Compound, System, Method, Remark, Result
"HfO2(-111) (monoclinic, hydroxylated, terminal OH 2.3/nm², bridging OH 2.3/nm²)", "band of the rock of CH3 bonded to N (the highest in wavenumber of 3 such; one mode per cell) at the reacting site after the step O-H* + SiMe2(NMe2)2 → O-SiMe2(NMe2)* + HNMe2, lateral cell size 1.3 nm²", DFT-PBEsol, "not checked against measurements; the product may have lower forms; rough, from few k-points", "IIR per cell (in-plane, x + y) 11 km/mol"
α-cristobalite SiO2(101) slab bearing 4.9 NH2 per square nanometer of surface, "band of the rock of CH2 bonded to C and N (mixed with the rock of CH3 bonded to C; rock of CH3 bonded to N; the higher in wavenumber of 2 such; one mode per cell) at the reacting site after the step N-H* + Hf(NEtMe)4 → N-Hf(NEtMe)3* + HNEtMe, lateral cell size 1.6 nm²", r²SCAN+rVV10, not checked against measurements; one of several forms of this termination; the product may have lower forms, IR intensity per cell with the field normal to the surface 0.9 km/mol
adsorbate-free Si(001)-(2x1), "band of the rock of PH2 bonded to Ge (one mode per cell) at the reacting site after the step PH3(g) → PH2* + H* (at the two atoms of one dimer (bare Ge and bare Ge)), lateral cell size 2.4 nm²", r²SCAN+rVV10, "not checked against measurements; this method's intensities are noisy on Si and Ge, and weak ones by twofold or more; the product may have lower forms", IR intensity per cell with the field normal to the surface 1.7 km/mol
pristine β-Si3N4(0001), "band of the rock of CH3 bonded to C (mixed with the C-C stretch of CH3 bonded to C; the 3rd highest in wavenumber of 4 such; 5 modes per cell) at the reacting site after the step Hf(NEtMe)4 → Hf(NEtMe)3* + NEtMe*, lateral cell size 1.5 nm²", rev-vdW-DF2, not checked against measurements; the product may have lower forms, IR intensity per cell with the field normal to the surface 18 km/mol
hydroxylated α-Al2O3(0001) slab bearing 15.3 bridging OH per square nanometer of surface, "band of the Al-O stretch of OH bonded to two Al (one mode per cell) at the reacting site after the step O-H* + MoCl5 → O-MoCl4* + HCl, lateral cell size 1.4 nm²", r²SCAN+rVV10, "not checked against measurements; the product may have lower forms; less sure, as it couples to atoms that were held", IR intensity per cell with the field normal to the surface 4.3 km/mol